Task: estimate the TM result for the (001) surface plane of Mg4PdBi (C2/c) (7.9 Å slab).
Answer: N(E) within ~0.2 eV of E_F 0.401 states/eV per atom